DFT results

Calculations on MgZnGa (C2/m) with DFT-r2SCAN yield a shortest interatomic distance d_min of 2.500 Å.

Calculations on Mg3MoN4 (C2/m) with DFT-HSE06 yield a shortest interatomic distance d_min of 1.826 Å.

Calculations on TlHfSe2Cl (P21/m) with DFT-HSE06 yield a shortest interatomic distance d_min of 2.413 Å.

With DFT-r2SCAN, we obtain for TiSiGe (No. 13) a shortest interatomic distance d_min of 2.484 Å.

With DFT-r2SCAN, we obtain for In3P2As (Cc) a shortest interatomic distance d_min of 2.556 Å.

Calculations on LaNiO₃ (No. 15) with DFT-PBEsol yield a shortest interatomic distance d_min of 1.909 Å.

With DFT-r2SCAN, we obtain for AuAg5Zn6 (C2/m) a shortest interatomic distance d_min of 2.693 Å.

With DFT-r2SCAN, we obtain for platinum digermanide (No. 14) a shortest interatomic distance d_min of 2.483 Å.

With DFT-r2SCAN, we obtain for Nb₄Pt (No. 12) a shortest interatomic distance d_min of 2.699 Å.

Calculations on SnSeTe (No. 12) with DFT-PBEsol yield a shortest interatomic distance d_min of 2.709 Å.

Calculations on Tl₅BiTe₄ (No. 12) with DFT-HSE06 yield a shortest interatomic distance d_min of 3.137 Å.

Calculations on Hf₃AuGa₃ (No. 12) with DFT-r2SCAN yield a shortest interatomic distance d_min of 2.423 Å.